{"formula": "KNd(CO3)2", "sg": "#31", "xc": "DFT-HSE06", "remark": "4f levels left out", "calculated direct band gap [eV]": 6.50, "calculated band gap including spin-orbit coupling [eV]": 6.30}
{"formula": "ZrGeTe3", "sg": "Pnma", "xc": "DFT-HSE06", "calculated direct band gap [eV]": 0.41}
{"formula": "CsK(ClO4)2", "sg": "#166", "xc": "DFT-HSE06", "calculated direct band gap [eV]": 7.89}
{"formula": "In3CrF6", "sg": "#148", "xc": "DFT-HSE06", "calculated direct band gap [eV]": 2.14}